{"formula": "trigonal YAlTeO₆", "sg": "P3̄1c", "case": "(101̄2)-oriented surface", "xc": "r2SCAN meta-GGA", "ionization potential [eV]": 6.61}